Calculated properties

crystal  case  method  remark  result
aqueous-phase [La(C4H3O6)(H2O)6]  tricapped trigonal prismatic, singlet, ligand bound by 1 alcohol O, 1 alcohol OH and 1 carboxyl O, protonated at coordinated alcohol O; ligand, in any protonation state: L-tartrate  B3LYP-D4/C-PCM with 12 explicit outer waters  -  mean interatomic distance from La to the ligand's alcoholic O 2.487 Å; avg. d(La–O_carboxyl) 2.563 Å; mean La–OH bond length to the ligand's alcohol group 2.810 Å; average La–OH₂ bond length 2.698 Å; number of H-bonds donated by the solute to the outer waters 10; count of accepted hydrogen bonds from outer-sphere water 10
SiH2I2 adsorbed on Si-terminated tetragonal WSi2(112) precovered with 9.6 CO per nm²  1.24 nm² cell  rev-vdW-DF2  the surface itself rearranges; the layer rearranges into a lower form than its reference; an adsorbed state may be short-lived; the layer has a lower arrangement that the search missed; the search may have missed a lower arrangement of the layer; may include a further rebuilding of the surface; the layer is metastable  total net Bader charge summed over the adsorbate atoms 0.22 e; adsorption-induced work function change -0.68 eV; highest-frequency harmonic mode of the adsorbate 2231 1/cm
zinc telluride  V(Te)-Al(Zn) pair, charge +1, Cs symmetry, local vibrational mode: the highest of 4  r2SCAN meta-GGA  the structure may be metastable in r2SCAN  ω_harm 280 1/cm; harmonic vibrational frequency (64-site supercell, single k-point) 278 1/cm
adsorbate-free Pt(111)  C atom (in C3H9Si; bonded to 3 H and Si; one of 3 alike) of the adsorbed product of the step SiHMe3 → SiMe3* + H*, areal coverage of 0.94 per square nanometer  RPBE ΔSCF on r²SCAN+rVV10 geometries  not checked against measurements; the program warned about the relaxation's electronic state; the product may have lower forms  core-level C 1s binding-energy shift (relative to C bonded to 3 H and Si in gaseous SiHMe3, after adding the adsorbate-free surface's work function) -1.39 eV
CH2NH2* → CH2* + NH2* on Si/Ti-terminated Ti5Si3(0001)  -  optB88-vdW//rev-vdW-DF2  not checked against measurements; the program warned about an electronic state  reaction energy with each species adsorbed separately -0.79 eV
reaction Ir(MeCp)(cod)* → Ir(MeCp)* + cod* on Ir(111) precovered with 5.0 O per nm²  1.61 nm² cell, cod: 1,5-cyclooctadiene  harmonic transition-state theory on RPBE//rev-vdW-DF2  the barrier may be too high, as the path starts above the reactants' lowest state; DFT didn't follow the whole path; may be too fast, as any rise to the separated fragments isn't counted; the reactant is unbound in this method, so this means little  log10 k_f(200 °C) in s⁻¹ -17.6; log10 k_f(300 °C) in s⁻¹ -12.2; log10 k_f(400 °C) in s⁻¹ -8.3
anatase titanium dioxide  Y(Ti)-Y(Ti) pair, charge -1, spin 1/2, about C1 symmetry, nucleus: Y with 6 O at 2.10 to 2.28 Å, part of the defect, 4.64 Å from the atom with the most spin  HSE06 hybrid DFT  the isotropic part lacks core polarization  ⁸⁹Y hyperfine A-tensor eigenvalue of smallest magnitude 0.22 MHz; intermediate-magnitude principal component of A(⁸⁹Y) 0.28 MHz; yttrium-89 principal hyperfine coupling of greatest magnitude 0.29 MHz
single interstitial Ti atom in a-Al2O3  electron chemical potential at midgap  r2SCAN meta-GGA  not checked against measurements; a learned potential made the glass  ground-state charge state 3 e